Computed values

monoclinic SrCoTeO₆ in C2 by r2SCAN+U -> calculated minimum direct band gap 1.86 eV, calculated fundamental gap including spin–orbit effects 1.85 eV
rhombohedral CaFe₂Ti₂(PO₄)₆ in R3 by r2SCAN+U and HSE06 (remark: signs depend on the cell's orientation) -> piezoelectric matrix element d11 (strain-charge form) 0.1 pC/N, piezoelectric matrix element d14 (strain-charge form) -8.0 pC/N, piezoelectric matrix element d15 (strain-charge form) 2.7 pC/N, piezoelectric matrix element d22 (strain-charge form) -1.6 pC/N, piezoelectric matrix element d31 (strain-charge form) -2.2 pC/N, piezoelectric matrix element d33 (strain-charge form) 1.1 pC/N
La3WO6(BO3) in P63 by r²SCAN -> B–O nearest-neighbor distance 1.38 Å, W–O nearest-neighbor distance 1.89 Å, La–O nearest-neighbor distance 2.40 Å
Ir2ZnB2 in I4/mmm, electrons by r2SCAN with spin–orbit coupling (remark: The undoped crystal's own electrons and holes change the coefficient by 10 μV/K or more up to 10²¹ per cm³ at 300 K, up to 10²¹ at 600 K and up to 10²¹ at 900 K, and the second set's often at heavier doping and lower temperature too. Those values, of which some even have their sign reversed, hang on the overlap, and on giving electrons and holes the same relaxation time. r2SCAN can close a real gap. HSE06 gives these bands no gap) -> Seebeck coefficient α for a doping density of 1e+18/cm³ at 300 K 9 uV/K, Seebeck coefficient α for a doping density of 1e+19/cm³ at 300 K 8 uV/K, Seebeck coefficient α for a doping density of 1e+20/cm³ at 300 K 7 uV/K, Seebeck coefficient α for a doping density of 1e+21/cm³ at 300 K -12 uV/K
LiSmO2 in P21/c, at 300 K by r²SCAN -> κL along a 3.0 W m-1 K-1, b-direction phonon thermal conductivity kph 2.4 W m-1 K-1, LTC along the c-axis 2.4 W m-1 K-1
tetragonal Ba₂Ag₂TeSF₂ in P4mm, hole-type charge carriers by HSE06 with spin–orbit coupling -> Seebeck coefficient α for a doping density of 1e+18/cm³ at 900 K 647 uV/K, Seebeck coefficient α for a doping density of 1e+19/cm³ at 900 K 450 uV/K, Seebeck coefficient α for a doping density of 1e+20/cm³ at 900 K 259 uV/K, Seebeck coefficient α for a doping density of 1e+21/cm³ at 900 K 121 uV/K
hexagonal Eu₇Cl₂F₁₂ in P6̄, at a temperature of 300 K by r²SCAN -> κL along a 1.2 W m-1 K-1, b-direction phonon thermal conductivity kph 1.2 W m-1 K-1, LTC along the c-axis 1.4 W m-1 K-1
triclinic AuSc₃O₆ in P1̄, at a temperature of 600 K by r²SCAN -> ω at 50% κph accumulation (100 nm grains) 91 cm^-1, ω at 90% κph accumulation (100 nm grains) 379 cm^-1
monoclinic Bi₃InSn₂Se₈ in C2/m by r2SCAN+rVV10 -> highest lattice vibrational frequency 198 cm^-1, highest LO phonon frequency at Γ 198 cm^-1, mean phonon frequency 105 cm^-1, Debye temperature from the first moment of the phonon density of states 202 K, widest phononic band gap 0 cm^-1, phonon zero-point energy EZP 19.6 meV per atom
trigonal Sr₅Bi₂Te₂S₆ in P3̄m1 by r2SCAN and r2SCAN+rVV10 -> static dielectric constant ε0 22.3
monoclinic Y₂MnCrO₆ in P2₁/c by r2SCAN+U -> mean force-constant self-term for Y 217 N/m, mean force-constant self-term for Mn 346 N/m, mean force-constant self-term for Cr 353 N/m, mean force-constant self-term for O 190 N/m
monoclinic ScSe₂ in C2/m, at a temperature of 300 K by r²SCAN -> κL along a 2.8 W m-1 K-1, b-direction phonon thermal conductivity kph 7.6 W m-1 K-1, LTC along the c-axis 6.7 W m-1 K-1